{"formula": "LiS2Sn (10-10) surface", "sg": "R-3m, #166", "case": "5.4 Å thick film", "xc": "CHGNet 0.3.0 (machine-learned potential)", "surface energy γ [J m-2]": 0.18}